Simulation summary

Within r²SCAN, a neutral native P interstitial (P_i) in monoclinic Ga5AlP4As2 (Cm) (36-atom simulation cell) is found to have a maximum change in position of a host atom of 1.153 Å.

Within r2SCAN+SOC, a substitutional Ge impurity at the Sn site (Ge_Sn) in tetragonal SrMg2SnSi (I4mm) (substituted fraction x = 1/5) is found to have an energy of substitution of -0.08 eV.

Within PBEsol, Fe2Pt2Ni3 (C2/m) is found to have a magnetic moment of 1.17 μ_B/atom.

tetragonal CaCoSi (P4/nmm) was studied in r²SCAN, where its DOS within ~0.2 eV of E_F equals 0.511 states/eV per atom.

A substitutional In impurity at the Sn site (In_Sn) in orthorhombic ZnSnAsSb (I212121) (substituted fraction x = 1/8) was studied in PBEsol, where its energy of substitution equals -0.01 eV.

monoclinic Bi3Sb2Se (C2/m) was studied in optB88-vdW, where its DOS within ~0.4 eV of E_F equals 0.505 states/eV per atom.

Within PBEsol, a substitutional In impurity at the Mg site (In_Mg) (4-fold site) in beta′-Mg9Si5 (substituted fraction x = 1/18) is found to have an energy of substitution of 0.70 eV.

the tetragonal EuPtGe3 (1 0 0) surface (I4mm) (8.9 Å thick film) was studied in PBEsol (remark: doubtful), where its DOS within ~0.2 eV of E_F equals 1.121 states/eV per atom.